Computed values

Crystal; Case; Functional; Remark; Result
O-vacancy defect near the HfO2(100) (orthorhombic)/SiO2 (amorphous) interface; 5.7 Å from interface 1 in a-SiO2, coordinated by 2 Si; DFT-r2SCAN; "one site in one model; includes a wider rearrangement of the stack; not converged with the cell's size; the same calculation in HSE06 missed its lab check"; thermodynamic transition level (0/-2) with respect to the valence band maximum of orthorhombic HfO2 4.43 eV
O-vacancy defect near the HfO2(100) (orthorhombic)/Al2O3 (amorphous) interface; 1.9 Å from interface 2 in a-Al2O3, coordinated by 3 Al; DFT-r2SCAN; "one site in one model; not converged with the cell's size; a lower structure may be missing; the same calculation in HSE06 missed its lab check"; thermodynamic transition level (+2/0) with respect to the valence band maximum of orthorhombic HfO2 2.94 eV